Simulation summary

Ge interstitial at the interstitial-type Frank partial dislocation in Si [No. 227] (Burgers vector 1/3⟨111⟩, line along ⟨110⟩, fault plane (111), core structure: 5/7 ring, with every atom fourfold, one defect per 15.4 Å of line) was studied in HSE06 on r2SCAN geometries (remark: the same calculation in r2SCAN missed its lab check; the core shifts or is rebuilt, so it depends on the defects' spacing), where its dislocation binding energy for a Fermi level 0.19 eV above the valence band maximum, positive if attractive equals 2.19 eV and its dislocation binding energy for a Fermi level 0.8 eV above the valence band maximum, positive if attractive equals 3.06 eV.